Within r²SCAN + spin-orbit coupling, hole transport in Cu2O in Fd-3m, #227 (remark: The undoped crystal's own electrons and holes change the coefficient by 10 μV/K or more up to 10¹⁸ per cm³ at 900 K, and the second set's often at heavier doping and lower temperature too. Those values hang on the gap, and on giving electrons and holes the same relaxation time. r2SCAN usually makes a gap too narrow. HSE06 gives these bands a gap of 2.55 eV) is found to have a (S²σ/τ)_max at T = 300 K subject to abs(S) ≥ 100 μV/K of 11 ×10¹⁰ W/(m K² s).
Within HSE06 + spin-orbit coupling, hole transport in CdAg2SiTe2Se2 in Fmm2, #42 is found to have a (S²σ/τ)_max at T = 300 K subject to abs(S) ≥ 100 μV/K of 15 ×10¹⁰ W/(m K² s).
Electron transport in BeZn3S4 in R3m, #160 was studied in r²SCAN + spin-orbit coupling, where its (S²σ/τ)_max at T = 300 K subject to abs(S) ≥ 100 μV/K equals 1.9 ×10¹⁰ W/(m K² s) and its (S²σ/τ)_max at T = 600 K subject to abs(S) ≥ 100 μV/K equals 22 ×10¹⁰ W/(m K² s).
Electron transport in Nb2Sr3O8 in R-3m, #166 was studied in r²SCAN + spin-orbit coupling, where its peak thermoelectric power factor per relaxation time at 300 K equals 5.0 ×10¹⁰ W/(m K² s), its peak thermoelectric power factor per relaxation time at 600 K equals 12 ×10¹⁰ W/(m K² s) and its peak thermoelectric power factor per relaxation time at 900 K equals 20 ×10¹⁰ W/(m K² s).